Calculated properties

When ZrAg$_3$ in No. 59 is calculated with r²SCAN, the width of the energy range where the principal components of Re ε differ in sign is 0.00 eV and the ⟨ε$_2$^inter⟩ (800–2500 nm) is 30.
We ran r²SCAN on LaNi$_6$Ge$_4$ in No. 187 and found that its width of the energy range where the principal components of Re ε differ in sign is 0.00 eV and its ⟨ε$_2$^inter⟩ (800–2500 nm) is 34.